Calculated properties

According to DFT (r2SCAN), ScLaGeO5 (C2/c, monoclinic) has a Frohlich constant for electrons of 2.63, an electron polaron binding energy of 151 meV, an effective mass of the electron polaron of 0.94 m₀, a hole Fröhlich coupling constant of 4.49, a binding energy of the hole polaron of 274 meV and an average LO phonon energy of 56 meV.